crystal	symmetry	case	functional	work function [eV]	measured
Pt$_{5}$Zn$_{4}$Ga	Cmmm, orthorhombic	(511) surface	r²SCAN+rVV10	5.09	-
elemental gallium	Pnnm, orthorhombic	(100) surface	r²SCAN	4.17	Ga (Cmce): work function = 4.36 eV
TaMn	Pm-3m, cubic	(211) surface, without spin polarization	GGA-PBEsol	3.97	-
Ta$_{2}$W$_{3}$Si$_{10}$	C2/m, monoclinic	(20-7) surface	r²SCAN	4.41	-
ErFeC	P42/mmc	(101) surface	r²SCAN	3.07	-
Zr$_{2}$O	P-31m, trigonal	(10-10) surface	r²SCAN	3.17	-
YZnSi	P6$_{3}$/mmc, hexagonal	(10-12) surface	r²SCAN	3.89	-
Ti$_{3}$S$_{4}$	P-3m1, trigonal	(0001) surface	r²SCAN+rVV10	5.59	-
LaSiSb	Cmcm, orthorhombic	(130) surface	r²SCAN	3.62	-